Relaxed structures from a DFT study of an In vacancy near the interface of Al2O3 on cation-terminated In0.5Ga0.5As(001)

They can include metastable forms and reference structures, such as a clean host or a free molecule. Learned potentials proposed many of the starting structures, and made any amorphous part.

A periodic cell (Al116As96Ga56H4In55O196, charge +2, net moment 1 μB), relaxed in HSE06:
523
Lattice="11.849 11.7451 0 -11.849 11.7451 0 0.4268 0.5867 31.418" pbc="T T T"
In -5.361 5.54 0.046
O -4.229 10.386 0.04
In 0.429 11.831 0.019
In -5.336 17.361 0.025
Ga -2.774 3.092 0.1
O 7.814 10.54 0.119
In -11.387 11.864 0.051
Ga -2.768 14.863 0.097
Ga 2.629 3.336 0.241
Ga 2.608 14.998 0.233
In -0.357 6.505 0.275
In -0.429 18.317 0.281
In -5.728 11.803 0.408
In 6.11 11.77 0.457
Ga -2.969 9.187 0.667
Ga -8.937 9.189 0.842
Ga 2.903 9.168 0.831
Ga 8.935 9.241 0.822
As 4.375 4.751 1.537
As 4.352 16.43 1.524
As -1.583 4.654 1.656
As -4.335 7.393 1.728
As -4.224 13.529 1.65
As 7.625 13.514 1.667
As -1.602 16.434 1.684
As 1.675 1.672 1.83
As 1.555 7.462 1.832
As -1.412 10.727 1.764
As 1.628 13.356 1.827
As -4.346 19.188 1.772
As 1.553 19.212 1.812
As 10.524 10.756 1.851
As 4.392 10.621 2.034
As -7.426 10.655 2.007
In 0.03 14.913 3.139
In -5.932 15.001 3.064
In 5.893 14.962 3.074
In 0.047 3.201 3.15
Ga -2.988 5.981 3.195
Ga 3.106 6.096 3.214
In -5.879 8.924 3.206
In 0.041 9.147 3.212
Ga -2.82 12.099 3.175
Ga 9.012 12.078 3.22
Ga 3.093 17.806 3.18
In 5.967 8.954 3.294
Ga -2.964 17.814 3.255
In 0.071 20.854 3.281
Ga -8.851 12.093 3.404
Ga 2.945 12.071 3.425
As -1.509 7.496 4.574
As -4.252 10.549 4.593
As 7.625 10.514 4.63
As 1.672 16.354 4.629
As -1.541 1.809 4.717
As -4.344 4.58 4.69
As 1.68 4.652 4.667
As 4.433 13.514 4.728
As -7.392 13.556 4.725
As -4.345 16.366 4.69
As -1.546 19.323 4.672
As 4.34 19.327 4.72
As 4.305 7.6 4.783
As -10.179 10.532 4.779
As 1.574 10.525 4.825
As -1.56 13.514 4.75
Ga -3.153 8.763 5.794
In -5.894 6.092 6.142
Ga 8.963 9.068 6.14
In -5.858 11.967 6.135
In 6.033 11.978 6.121
In 0.1 17.872 6.097
In 0.04 0.29 6.16
Ga -2.937 3.187 6.183
Ga 3.032 3.22 6.181
In 0.086 6.134 6.159
In 5.982 6.143 6.171
Ga -8.838 9.06 6.21
Ga 2.974 9.107 6.249
Ga 3.019 14.942 6.159
Ga -2.91 14.993 6.163
In -0.112 11.919 6.32
As 1.668 1.737 7.628
As -1.509 4.652 7.605
As 4.362 4.715 7.647
As -4.262 7.611 7.622
As 7.587 7.618 7.623
As 4.418 10.549 7.634
As 10.313 10.542 7.62
As -7.46 10.556 7.631
As -4.294 13.501 7.607
As 1.624 13.453 7.615
As -1.52 16.445 7.609
As 1.648 19.331 7.641
As 7.585 13.445 7.652
As 4.378 16.405 7.651
As 1.585 7.649 7.778
Ga -2.798 6.169 9.044
As 0.038 9.188 8.97
In 0.07 3.184 9.106
In -5.874 9.103 9.078
In 6.001 9.079 9.109
Ga -8.824 12.025 9.108
Ga 3.017 12.008 9.057
Ga 8.967 11.991 9.114
In -5.888 14.998 9.12
In 0.098 14.998 9.065
In 6.007 14.952 9.095
Ga -2.873 17.913 9.085
Ga 3.042 17.896 9.1
In 0.051 20.822 9.087
Ga 3.031 6.132 9.183
Ga -3.107 12.349 9.371
As -4.203 4.729 10.528
As -1.335 7.685 10.479
As 1.593 10.417 10.479
As -10.202 10.548 10.549
As -4.21 10.525 10.541
As 1.658 4.658 10.584
As 4.442 7.574 10.592
As 7.6 10.528 10.582
As -7.438 13.484 10.571
As 4.385 13.472 10.555
As 10.339 13.462 10.581
As -1.451 13.56 10.639
As -4.234 16.444 10.557
As 1.663 16.46 10.567
As -1.512 19.346 10.581
As 4.436 19.337 10.565
Ga -2.859 3.241 12.006
Ga 3.04 3.212 12.034
Ga 3 8.985 11.995
Ga 8.956 9.044 12.047
Ga -2.801 9.077 12.011
In -5.799 12.059 12.036
In 6.038 12.053 12.019
Ga 3.032 14.978 11.99
Ga 3.01 20.799 11.973
In 6.059 6.142 12.1
In -5.791 6.152 12.058
In 0.142 6.152 12.088
In 0.083 11.951 12.054
In 11.932 12 12.077
Ga -2.871 15.04 12.079
In 0.094 17.914 12.083
As 4.365 10.524 13.336
As -7.437 10.512 13.359
As 1.648 13.541 13.449
As 1.653 1.806 13.497
As -1.485 4.677 13.517
As 4.422 4.66 13.5
As -4.15 7.598 13.519
As -1.519 10.506 13.526
As 10.312 10.499 13.502
As -4.219 13.56 13.5
As 7.616 13.568 13.476
As 4.424 16.411 13.47
As 1.67 7.637 13.59
As -1.474 16.434 13.572
As -4.199 19.339 13.594
As 1.675 19.401 13.551
Ga -8.763 12.02 14.776
Ga 3.069 12.029 14.768
In -5.824 9.143 14.867
In 5.969 9.158 14.878
Ga -2.86 12.056 14.924
Ga 8.98 12.053 14.895
Ga 3.066 17.873 14.938
Ga 3.071 6.116 14.972
In -5.874 14.951 15.021
In 5.974 14.958 15
In 0.086 3.245 15.084
Ga -2.815 6.083 15.068
In -0.029 9.008 15.092
In 0.093 14.964 15.085
Ga -2.823 17.838 15.104
In -0.033 20.76 15.059
As -10.245 10.712 16.225
As 1.599 10.724 16.233
As -4.393 10.768 16.316
As 7.436 10.78 16.301
As -7.321 13.223 16.344
As 4.519 13.234 16.329
As 4.508 7.586 16.385
As 4.527 19.326 16.361
As 1.763 4.707 16.5
As -1.465 13.359 16.497
As 10.371 13.366 16.474
As -4.203 16.299 16.536
As 7.645 16.309 16.517
As 1.772 16.451 16.481
As -1.454 7.451 16.686
As -1.444 19.214 16.689
Ga 2.903 9.068 17.423
Ga 2.915 20.806 17.412
Ga -3.082 9.122 17.514
Ga 8.757 9.131 17.495
Ga -8.765 14.657 17.641
Ga 3.086 14.663 17.644
In -5.425 6.462 17.807
In 6.422 6.463 17.803
In 0.415 0.52 18.011
In 0.423 12.262 18.037
Ga -2.971 14.579 18.019
Ga 8.874 14.577 18.008
O 1.529 8.019 18.16
O 1.552 19.75 18.16
In 0.509 6.203 18.32
In -5.743 12.146 18.305
In 6.097 12.148 18.296
In 0.513 17.944 18.312
O -4.458 8.174 18.404
O 7.387 8.178 18.389
O 1.629 2.136 18.586
O 1.635 13.884 18.594
O -3.98 13.243 18.933
O 7.857 13.25 18.928
O -7.493 15.087 18.943
H -2.213 3.736 19.017
O 4.353 15.089 18.951
H -2.198 15.475 19.027
O -8.993 10.018 19.089
O 2.839 10.03 19.093
O -3.072 10.168 19.131
O 8.772 10.173 19.113
O 3.397 6.029 19.509
O 3.405 17.778 19.522
Al 1.375 8.998 19.601
O -7.484 12.457 19.596
O 4.364 12.459 19.597
Al 1.392 20.733 19.597
O -6.083 10.276 19.678
O 5.759 10.272 19.671
O 0.751 4.638 19.765
Al 4.603 4.846 19.791
Al -4.598 9.308 19.775
Al 7.248 9.309 19.762
O 0.758 16.383 19.763
Al 4.605 16.59 19.801
O -5.759 17.587 19.783
O 6.093 17.587 19.79
O -0.32 9.354 19.855
O 11.658 11.786 19.922
O -0.299 21.101 19.851
O -0.174 11.781 19.951
Al 1.181 2.97 20.076
Al 10.22 10.644 20.125
Al -1.63 10.654 20.145
Al -7.776 10.799 20.148
Al 4.069 10.802 20.148
Al 1.188 14.717 20.084
O -0.032 6.971 20.469
O -0.023 18.714 20.461
Al -7.438 14.003 20.577
Al 4.408 14.001 20.588
O -0.354 2.512 20.812
Al -3.793 13.227 20.759
Al 8.045 13.226 20.754
O -0.345 14.26 20.825
O 2.302 8.328 20.946
O -5.534 13.954 20.899
O 6.307 13.955 20.903
Al 3.133 6.822 20.992
Al 3.139 18.566 21.007
O 2.309 20.073 20.956
O 2.637 2.945 21.083
O -2.237 12.243 21.124
O 9.603 12.237 21.115
O 2.638 14.692 21.098
O -4.622 8.218 21.207
O 7.23 8.215 21.192
Al 0.499 17.271 21.249
Al 0.493 5.526 21.25
Al -0.81 8.352 21.346
Al -0.8 20.094 21.337
Al -5.612 6.717 21.362
Al 6.237 6.717 21.354
O -2.23 9.551 21.426
O -7.053 15.773 21.37
O 4.796 15.776 21.384
O -2.226 21.277 21.395
O -3.239 14.849 21.497
O 8.603 14.848 21.494
Al -0.391 12.607 21.645
Al 11.45 12.599 21.622
O -8.622 10.632 21.795
O 3.226 10.633 21.794
Al -1.519 3.293 21.936
O -4.461 11.937 21.928
O 7.381 11.935 21.924
Al -1.512 15.04 21.949
Al -5.096 15.438 21.904
Al 6.746 15.436 21.912
O 2.16 5.673 21.988
O 4.591 6.936 21.974
O 2.161 17.415 21.995
O 4.594 18.685 21.994
O -0.854 4.916 22.23
O 4.343 12.944 22.175
O -7.503 12.95 22.164
O -0.842 16.662 22.237
O -4.871 17.187 22.344
Al 3.105 4.091 22.431
O -10.569 12.678 22.368
O 1.286 12.68 22.394
Al 3.107 15.84 22.449
O 6.976 17.188 22.354
O -1.924 7.398 22.471
Al -3.323 8.559 22.51
O 0.38 9.054 22.523
Al 2.196 9.261 22.462
O -1.908 19.139 22.471
Al -3.313 20.295 22.489
O 0.38 20.795 22.525
Al 2.195 21.005 22.472
Al -5.822 12.848 22.602
Al 6.023 12.84 22.612
Al -2.828 11.49 22.814
Al 9.017 11.492 22.802
Al -8.944 12.125 22.802
Al 2.907 12.114 22.826
O -0.946 11.441 23.027
O 10.902 11.435 23.011
O -0.807 2.317 23.237
O -0.803 14.061 23.25
O -5.278 14.447 23.352
O 6.569 14.441 23.358
Al -1.526 6.038 23.488
Al -1.516 17.784 23.497
O 1.636 3.753 23.591
O 2.929 8.112 23.619
O 1.646 15.5 23.621
O 2.921 19.854 23.637
O 4.197 4.769 23.679
O -3.269 9.964 23.684
O 8.592 9.957 23.658
O 4.199 16.523 23.697
Al 1.067 2.066 23.772
Al 3.844 6.571 23.78
Al 0.003 10.227 23.811
Al 1.078 13.812 23.8
Al 3.845 18.321 23.804
O -4.207 19.429 23.831
Al -0.006 21.969 23.81
O -4.218 7.69 23.853
Al -4.504 5.978 24.035
O -2.97 12.905 23.963
O 8.878 12.901 23.953
Al -4.496 17.721 24.025
O 1.838 10.342 24.053
O 1.827 22.082 24.061
O -2.849 5.172 24.238
O -2.842 16.913 24.236
O -9.027 13.054 24.337
O -0.05 6.372 24.422
O -5.647 12.219 24.368
O 6.207 12.208 24.378
O 2.832 13.046 24.363
O -0.046 18.11 24.448
Al -4.475 13.526 24.594
Al 7.374 13.514 24.597
Al 1.219 5.114 24.706
O 5.3 6.803 24.742
Al 1.227 16.854 24.743
O 5.294 18.557 24.779
Al -1.504 13.423 24.914
Al 10.345 13.422 24.896
Al -3.635 8.94 25.117
Al 8.217 8.938 25.092
Al 2.451 8.99 25.079
Al 2.439 20.737 25.094
O 0.271 1.452 25.218
O 2.669 5.941 25.23
O -0.783 9.555 25.228
O 0.273 13.217 25.247
Al -6.772 16.463 25.229
O -5.003 16.542 25.237
O 6.837 16.548 25.247
O -0.783 21.3 25.236
Al 5.066 16.467 25.259
O 2.676 17.68 25.271
O -5.464 9.566 25.444
O 6.392 9.554 25.4
O -2.331 19.3 25.549
O -2.328 7.553 25.553
Al -3.281 4.131 25.705
Al -0.392 7.778 25.697
Al -3.278 15.881 25.715
Al -0.399 19.519 25.707
O -1.58 3.352 25.771
Al -5.774 11.256 25.841
O -1.584 15.1 25.787
Al -6.416 8.167 25.922
Al 5.437 8.161 25.889
Al 6.101 11.236 25.859
Al -8.15 13.269 25.863
Al 3.717 13.251 25.89
O -7.217 14.831 25.955
O 4.632 14.832 25.977
O -3.993 14.258 26.071
O 7.863 14.26 26.061
O 1.298 8.324 26.193
O 3.775 8.778 26.2
O 1.294 20.067 26.217
O 3.769 20.543 26.213
O 1.06 4.324 26.29
O -2.075 12.233 26.294
O 9.785 12.242 26.281
O 1.058 16.07 26.331
O -7.264 11.872 26.533
O 4.608 11.852 26.546
O -3.19 9.669 26.719
O 8.639 9.692 26.687
Al -1.508 10.492 26.699
Al 10.326 10.503 26.696
Al 0.756 1.058 26.828
O 4.566 5.405 26.904
Al 0.756 12.819 26.861
O 4.566 17.153 26.948
Al 2.65 5.136 26.98
Al -2.397 6.613 27.037
O -0.641 6.551 27.027
Al 2.652 16.874 27.033
Al -0.396 3.668 27.072
O -5.23 7.517 27.137
O 6.611 7.485 27.084
O 0.277 11.193 27.054
O -9.448 13.285 27.103
O 2.414 13.265 27.131
Al -0.412 15.415 27.099
O -0.662 18.328 27.061
Al -2.426 18.391 27.054
O 0.28 22.928 27.058
O -3.083 5.022 27.247
O -4.92 12.054 27.209
O 6.972 12.057 27.213
O -3.08 16.779 27.259
Al -3.386 12.993 27.375
Al 8.491 13.016 27.364
Al 2.649 8.124 27.581
Al 2.648 19.883 27.605
Al 4.88 15.445 27.742
Al -6.989 15.475 27.716
O -0.278 2.076 27.862
O -0.3 13.821 27.893
O 1.979 6.477 27.957
Al 7.683 8.831 28.029
O 1.982 18.232 28.008
Al 5.636 6.357 28.129
Al -4.048 8.754 28.083
O 3.105 3.864 28.189
O -0.918 9.39 28.17
O 3.131 15.585 28.227
Al 5.638 18.102 28.156
O -0.984 21.203 28.218
Al -6.458 12.249 28.328
Al 5.435 12.162 28.348
Al 0.333 6.192 28.417
O 4.211 7.599 28.399
O 4.253 19.426 28.401
O -2.875 7.384 28.484
O 6.136 9.711 28.48
O -6.959 13.929 28.476
O 4.934 13.878 28.476
O -3.007 14.397 28.536
O 8.841 14.406 28.532
O -5.549 16.378 28.458
O 6.308 16.374 28.473
Al 0.313 17.96 28.451
O -2.944 19.201 28.465
Al 0.405 10.425 28.6
Al 0.393 22.181 28.617
O -0.072 4.496 28.669
O 2.012 9.558 28.662
O -5.466 9.726 28.733
Al -8.785 13.77 28.734
Al -3.811 15.954 28.715
Al 8.044 15.956 28.716
O -0.084 16.253 28.689
O 1.995 21.305 28.687
O -2.721 12.012 28.842
O 9.234 12.051 28.832
Al 3.101 13.731 28.762
O 3.743 11.935 29.144
O -8.139 11.951 29.107
Al -1.383 13.14 29.206
Al 10.555 13.168 29.208
Al 5.234 8.579 29.437
Al -1.705 8.41 29.455
Al -6.556 8.588 29.499
O -3.176 9.45 29.535
O 8.495 9.499 29.51
Al -1.816 20.212 29.456
Al -3.996 10.99 29.648
O -0.29 7.157 29.679
Al -8.79 10.516 29.747
Al 3.063 10.498 29.743
O -0.137 11.762 29.693
O -0.36 18.937 29.687
O -0.083 23.538 29.712
O -5.672 7.069 29.803
O 6.192 7.108 29.766
Al 8.05 11.141 29.762
O -5.392 12.134 29.797
O 6.518 12.056 29.833
O 1.73 2.173 29.925
O 1.722 13.87 29.916
Al 0.622 3.551 30.021
Al 0.605 15.25 30.008
O -3.541 16.472 30.446
O -3.54 4.706 30.454
O -0.965 2.68 30.563
O -7.631 9.433 30.581
O 4.206 9.403 30.58
O -0.993 14.405 30.564
H 4.111 14.948 30.71
H -7.733 15.066 30.683
O 1.449 4.677 31.085
O 1.447 16.351 31.083
O -1.327 8.696 31.214
O -9.685 10.813 31.232
O 2.143 10.783 31.217
O -1.416 20.493 31.204
